DFT results

Task: estimate the HSE result for C substituting for Si close to the interface of SiO2 with the polar 4H-SiC surfaces (in the 4H-SiC, 5.8 Å away from interface 1 with SiO2, Si face (0001)) (remark: one site in one model; shallow levels aren't counted).
Answer: lowest-energy charge state throughout the 4H-SiC gap 0.00 e